DFT results

Formula & Space group & Theory & Result \\
\hline
CoRuS4 & P21/c & r2SCAN meta-GGA & formation energy from the elements -0.57 eV/atom \\
Hf$_{3}$InN(041) & Cmcm & r2SCAN meta-GGA & γ$_{surf}$ 1.99 J/m2 \\